Computed values

HSE06 predicts that vanadium in an interstitial position in diamond cubic silicon (charge +1, spin 2, about D2d symmetry, nucleus: Si with 4 Si at 2.35 to 2.36 Å, 4.52 Å from the atom with the most spin, mean of 8 alike) (remark: the ground state is unsure; the isotropic part lacks core polarization) has a ²⁹Si HFC Axx (principal value of smallest magnitude) of -3.23 MHz, a ²⁹Si hyperfine parameter A2 (principal values ordered by magnitude) of -3.38 MHz and a ²⁹Si HF tensor principal value Aii (largest in magnitude) of -3.71 MHz.
HSE06 gives a vacant C site in 3C-silicon carbide (3C polytype, charge +1, spin 1/2, about Cs symmetry, nucleus: Si with 4 C at 1.87 to 1.88 Å, 4.5 Å from the atom with the most spin, mean of 4 alike) (remark: the isotropic part lacks core polarization) a ²⁹Si HFC Axx (principal value of smallest magnitude) of -9.58 MHz, a ²⁹Si hyperfine parameter A2 (principal values ordered by magnitude) of -10.1 MHz and a ²⁹Si HF tensor principal value Aii (largest in magnitude) of -11.5 MHz.
HSE06 predicts that a complex of a vacant Si site and Li in an interstitial position in α-quartz silica (space group P3221) (charge -2, spin 1/2, about C1 symmetry, nucleus: Si with 4 O at 1.60 to 1.64 Å, 1.6 Å from the atom with the most spin) (remark: HSE06, which gave the structure, may spread the hole too far; the isotropic part lacks core polarization) has a ²⁹Si HFC Axx (principal value of smallest magnitude) of 28.8 MHz, a ²⁹Si hyperfine parameter A2 (principal values ordered by magnitude) of 30.1 MHz and a ²⁹Si HF tensor principal value Aii (largest in magnitude) of 33.3 MHz.
HSE06 gives an Al atom occupying a Si lattice site in β-silicon nitride (charge 0, spin 1/2, about Cs symmetry, nucleus: Si with 4 N at 1.69 to 1.76 Å, 3.45 Å from the atom with the most spin, mean of 2 alike) (remark: the isotropic part lacks core polarization) a ²⁹Si HFC Axx (principal value of smallest magnitude) of 3.98 MHz, a ²⁹Si hyperfine parameter A2 (principal values ordered by magnitude) of 5.12 MHz and a ²⁹Si HF tensor principal value Aii (largest in magnitude) of 5.27 MHz.
HSE06 predicts that a complex of H in an interstitial position and H in an interstitial position in hafnium silicate (space group I41/amd) (charge -1, spin 1/2, about C2 symmetry, nucleus: Si with 2 H at 1.58 Å and 4 O at 1.70 to 1.74 Å, 1.58 Å from the atom with the most spin) (remark: this charge is never the stable one; the isotropic part lacks core polarization) has a ²⁹Si HFC Axx (principal value of smallest magnitude) of 3.80 MHz, a ²⁹Si hyperfine parameter A2 (principal values ordered by magnitude) of 44.0 MHz and a ²⁹Si HF tensor principal value Aii (largest in magnitude) of 44.7 MHz.
HSE06 gives a vacancy of O next to a vacancy of O in Si2N2O (space group Cmc21) (charge +1, spin 1/2, about Cs symmetry, nucleus: Si with 1 O at 1.63 Å and 3 N at 1.71 to 1.76 Å, 2.94 Å from the atom with the most spin, mean of 2 alike) (remark: this charge is never the stable one; the isotropic part lacks core polarization) a ²⁹Si HFC Axx (principal value of smallest magnitude) of -3.96 MHz, a ²⁹Si hyperfine parameter A2 (principal values ordered by magnitude) of -4.31 MHz and a ²⁹Si HF tensor principal value Aii (largest in magnitude) of -5.99 MHz.